First-principles data

Formula; Symmetry; Functional; Result
La2Zn5Sn; Cmcm; r²SCAN; "Sn 5s orbital occupancy per atom 1.4; mean energy of the filled tin 5s states measured from the Fermi level -7.42 eV; Sn 5p orbital occupancy per atom 3.4; mean energy of the filled tin 5p states measured from the Fermi level -2.05 eV"
SrLa3Ti4O12; P1; r2SCAN+U; spacing between the uppermost valence band and the next one of like spin 0.00 eV
KAcTeSe; R3m; r2SCAN+rVV10; cell volume per atom 37.2 Å³ per atom
Sr5Pd2Au2; Cmce; r²SCAN; ρλ along the worst axis 35.2 ×10⁻¹⁶ Ω m²
Ba3CaMg8; R3m; r²SCAN; "C11 43.4 GPa; C12 15.5 GPa; C13 14.8 GPa; C33 42.4 GPa; C44 13.3 GPa; C14 -1.8 GPa"
LaAgAl2; Cmcm; r²SCAN; "ε2^inter(3 eV) 9.4; ε2^inter(5 eV) 8.2"
Rb4Y3SbS8; R-3m; HSE06; calculated Eg^SOC 2.64 eV
Tl4AlF7; C2/m; r2SCAN+rVV10 shifted to the HSE06 gap; "index of refraction at 589 nm along a principal axis tilted 62° from a 1.84; refractive index at 589 nm for light polarized along b 1.99; index of refraction at 589 nm for light polarized 25° from the c-axis 2.01"